* copper vanadium oxide CuV2O6 (space group No. 55), (010) slab: r2SCAN+U+rVV10 surface energy γ 0.35 J m⁻²
* Cs2Rb2PdTe2Cl2(110) slab (space group No. 65), alt. termination: r2SCAN+rVV10 (remark: may be polar) surface energy γ 0.45 J m⁻²
* calcium lanthanum germanide Ca5LaGe3 (space group No. 156), (10-11) slab: PBEsol surface energy γ 0.58 J m⁻²
* calcium tin selenide CaSnSe2 (space group No. 141), (101) slab: r2SCAN+rVV10 surface energy γ 0.51 J m⁻²
* Ba3MgSi2O8(01-11) slab (space group No. 164): r2SCAN surface energy γ 0.91 J m⁻²
* CsPb (space group I41/acd), (112) surface: r2SCAN+rVV10 surface energy γ 0.23 J m⁻²
* K3NaNi4Si4O14(10-10) slab (space group No. 149): r2SCAN+U surface energy γ 0.71 J m⁻²
* lithium silver rhenium oxide LiAgRe2O8 (space group No. 82), (100) slab: r2SCAN (remark: perhaps lowered by a distortion) surface energy γ 0.24 J m⁻²
* Be8BCl3F16(11-21) slab (space group No. 175): r2SCAN (remark: perhaps lowered by a distortion) surface energy γ 0.21 J m⁻²
* Ag2HgGeS4(103) slab (space group No. 121): r2SCAN surface energy γ 0.37 J m⁻²
* rhombohedral B13C2(02-21) slab: r2SCAN surface energy γ 2.95 J m⁻²
* Rb2SiO3(021) slab (space group No. 64): r2SCAN surface energy γ 0.30 J m⁻²
* rubidium dysprosium copper sulfide RbDy2CuS4 (space group No. 63), (001) slab: r2SCAN+rVV10 surface energy γ 0.67 J m⁻²
* titanium tin boride Ti3Sn2B4 (space group No. 164), (0001) slab: r2SCAN surface energy γ 0.42 J m⁻²
* calcium bismuth tantalum oxide Ca2BiTaO6 (space group No. 146), (01-15) slab: r2SCAN surface energy γ 0.97 J m⁻²
* Zn3Ti2GeN6(001) slab (space group No. 8): r2SCAN (remark: may be polar) surface energy γ 1.81 J m⁻²
* Li2CuAl3Ge6N12 (space group Pc), (010) surface: r2SCAN surface energy γ 1.80 J m⁻²
* SrLaAlGeO6(001) slab (space group No. 129): r2SCAN surface energy γ 1.35 J m⁻²
* Hg2SnGeAs4(103) slab (space group No. 82): r2SCAN+rVV10 surface energy γ 0.60 J m⁻²
* GaTa3Se6 (space group P6322), (0001) surface: r2SCAN surface energy γ 0.06 J m⁻²
* Zn2I3F(010) slab (space group No. 36): r2SCAN surface energy γ 0.01 J m⁻²
* hexagonal RhB(10-13) slab: r2SCAN+rVV10 surface energy γ 2.52 J m⁻²
* Zr2GaSi3 (space group Pmma), (102) surface: r2SCAN surface energy γ 1.58 J m⁻²
* calcium indium oxide CaIn2O4 (space group No. 227), (331) slab: r2SCAN (remark: may be polar) surface energy γ 1.44 J m⁻²